DFT results

PBE0-D3(BJ)/SMD//B3LYP-D4 gives water-induced Si–O bond scission in aqueous Si(OSiH₃)F₂-OSiH₃ (a molecular model of SiO₂) (1 extra explicit H2O, pure water, associative mechanism) (remark: this method missed its lab check) a relative Gibbs energy of the post-reaction complex (25 °C, separated reactants as zero) of 22.6 kJ mol⁻¹.
r²SCAN gives an O atom (bonded to 2 In and 1 Zn at 2.02 to 2.12 Å) in a-InGaZnO (In:Ga:Zn = 10:1:1) (pristine structure from quench run 6) (remark: such values missed their lab check; a learned potential made the glass) a ¹⁷O quadrupole coupling constant (C_Q) of 2.77 MHz and a quadrupolar asymmetry of 0.45.
HSE gives an Y-on-La substitution paired with an Al-on-La substitution (YLa–AlLa) in A-type La₂O₃ (charge -1, spin 1/2, about Cs symmetry, nucleus: La with 7 O at 2.37 to 2.82 Å, 5.21 Å from the atom with the most spin) (remark: the isotropic part lacks core polarization) an isotropic hyperfine constant a_iso of ¹³⁹La of -9.33 MHz and an anisotropic ¹³⁹La hyperfine coupling constant b (A∥ = a + 2b) of 3.71 MHz.
RPBE//rev-vdW-DF2 predicts that TiCpCl adsorbed on Si/Ti-terminated C54-TiSi2(131) (axes a < b < c) (remark: the same calculation in rev-vdW-DF2 missed its lab check) has a formation energy (reference phases: Ti(s), CH₄(g), HCl(g), H₂(g)) of 2.48 eV.
GGA-PBEsol predicts that randomly distributed substitutional Si on Al sites in IrAl (Pm3̄m) (11.8 defects per 100 lattice sites, i.e. 24% of the Al sublattice) (remark: a cell changed shape, which a film might not allow) has a shortest Si–Si distance of 2.88 Å, a d_min(Si–Al) of 2.77 Å, a d_min(Si–Ir) of 2.43 Å, a shortest Al–Al distance of 2.69 Å, a d_min(Al–Ir) of 2.50 Å and a shortest Ir–Ir distance of 2.76 Å.
HSE06-D3(BJ)//r2SCAN+rVV10 gives the etch step *AsH2 + *AsH → *As + AsH3(g) (AsH3 forming from AsH2 and a neighbouring AsH; once the site has reacted with 3 HCl) on clean In₀.₅Ga₀.₅As(110) surface (1.46 nm² surface cell) (remark: its k-points omit Γ, so the gap may be too wide; other bonds change too; the alloy is an ordered stand-in; the product's form varies between like surfaces) a theoretical thin-slab E_gap incl. surface states after reaction and desorption of any volatile product of 2.04 eV, an E_HOMO − E_vac of the slab (after the step, any gaseous product desorbed) of -6.17 eV and a vacuum-aligned lowest unoccupied level of the product slab, free of gaseous products of -4.13 eV.
GGA-PBEsol gives Se at the Cu(111)/Ru(0001) coincidence interface (area per solute 0.72 nm², surface cell ratio 13:12, relative rotation 16.1°, residual Ru strain -2.7% / -2.7%) (remark: the same calculation in r2SCAN missed its lab check; an idealized interface, with no sites tried inside the Ru; the conductor would break within itself first) a ΔW_sep per solute atom (Rice-Wang), solute on the Ru fracture surface, negative for embrittlement of -2.67 eV.
rev-vdW-DF2//r2SCAN+rVV10 gives the reaction In* + 3 F* + 2 Htfac(g) → In vacancy + InF(tfac)2(g) + 2 HF(g) (tfac = trifluoroacetylacetonate) at a top In atom (originally bonded to 6 F) on InF3(01-12) (1.17 nm² cell) (remark: r2SCAN+rVV10 missed its lab check on which materials etch) an overall reaction energy per atom removed of 3.30 eV.
HSE06 on r2SCAN geometries gives an H atom (of a hydroxyl; nearest O at 0.994 and 1.72 Å; its O has Ga at 1.87 Å (which has 5 O), In at 2.16 Å (6 O)) at interstitial H (charge -1; as a hydroxyl; nearest metals Ga at 2.4 Å, In at 2.6 Å, Ga at 2.8 Å, In at 3.0 Å and In at 3.1 Å) in a-InGaO (In:Ga = 2:1) (remark: such values missed their lab check, which had only other elements; a learned potential made the glass; metals trap two of the electrons, and in HSE06 such forms are almost never as stable as charge +1) a C_Q (e²qQ/h) of ²H of 0.206 MHz and a quadrupolar asymmetry of 0.07.
PBEsol on rescaled r2SCAN geometries gives a free-standing 0.71 nm thick (001) film of Os2Al3 (I4/mmm) (5 atomic layers, both faces Al-terminated and cut 1.26 Å above the next Os layer, 300 K, current along [010]) (remark: not checked against measurements) a ballistic conductance per width G/W at -0.2 eV relative to the Fermi level of 7.47 G₀/nm, a ballistic conductance per width G/W at -0.1 eV relative to the Fermi level of 5.55 G₀/nm, a ballistic conductance per width G/W at +0.1 eV relative to the Fermi level of 4.29 G₀/nm and a ballistic conductance per width G/W at +0.2 eV relative to the Fermi level of 4.04 G₀/nm.
optB86b-vdW predicts that monolayer HfSSe on monolayer HfS₂, S-Hf-Se from the bottom, in AbC BcA stacking (stacking notation starts at the bottom, capitals mark anions, common in-plane lattice imposed on the layers) (remark: not checked against measurements) has a VBM relative to the vacuum level above of -5.782 eV and a CBM vs. vacuum (top surface) of -5.359 eV.
r²SCAN gives an O atom (bonded to 1 In and 2 Ga at 1.84 to 2.08 Å) in a-InGaZnO (In:Ga:Zn = 4:1:1) (pristine structure from quench run 5) (remark: such values missed their lab check; a learned potential made the glass) a ¹⁷O quadrupole coupling constant (C_Q) of 4.50 MHz and a quadrupolar asymmetry of 0.58.
transition-state theory with Eckart tunneling on PW6B95-D3(BJ)//ωB97X-D3(BJ) gives InCl₃ + SiF₄ → InCl₂F + SiClF₃ (gas-phase ligand exchange) (remark: not checked against measurements; part of the path wasn't followed, so the barrier may be higher) a base-10 logarithm of the limiting high-pressure rate constant k∞ in cm³ molecule⁻¹ s⁻¹ at 100 °C of -23.8, a base-10 logarithm of the limiting high-pressure rate constant k∞ in cm³ molecule⁻¹ s⁻¹ at 200 °C of -21.0, a base-10 logarithm of the limiting high-pressure rate constant k∞ in cm³ molecule⁻¹ s⁻¹ at 300 °C of -19.7 and a base-10 logarithm of the limiting high-pressure rate constant k∞ in cm³ molecule⁻¹ s⁻¹ at 400 °C of -18.8.
harmonic transition-state theory on optB88-vdW//rev-vdW-DF2 predicts that the reaction Ru(chd)(CO)3* → Ru(cyclo[CH2CHCHCHCHCH])(CO)3* + H* on Al-terminated RuAl(100) precovered with 16.1 H per nm² (1.61 nm² cell, chd: 1,3-cyclohexadiene) (remark: the same calculation in rev-vdW-DF2 missed its lab check on clean surfaces' barriers; may be too fast, as any rise to the separated fragments isn't counted) has a log10(k1/s⁻¹), forward step, T = 200 °C of 1.0, a log10(k1/s⁻¹), forward step, T = 300 °C of 3.1 and a log10(k1/s⁻¹), forward step, T = 400 °C of 4.6.
DD-r2SCAN gives N on the B site (NB) in h-BN (P6₃/mmc) (net spin moment: 0 μB for charge +2, 1 μB for charge +1) (remark: such values missed their lab check) an E_rel (q = +2, from the q = +1 geometry) of 0.51 eV, a HR factor, q = +2, starting at the q = +1 geometry of 3.9, a 1D effective phonon energy ħΩ, charge +2, +2/+1 CCD of 117 meV, an E_rel (q = +1, from the q = +2 geometry) of 0.54 eV, a HR factor, q = +1, starting at the q = +2 geometry of 4.2 and a 1D effective phonon energy ħΩ, charge +1, +2/+1 CCD of 120 meV.
r²SCAN gives polar o-HfO₂ co-doped on the cation sublattice with Sr (6.25%) and Ta (12.5%) (stress-free, single Hf₂₆Ta₄Sr₂O₆₄ special quasirandom structure, collective polarization reversal through the nonpolar tetragonal intermediate) (remark: not checked against measurements) a switching barrier Eb of 57.7 meV per formula unit, a ΔE(reversed − initial), same dopant site occupancy of -16.3 meV per formula unit and a spontaneous polarization Ps (half the switched charge along c) of 48.2 μC/cm².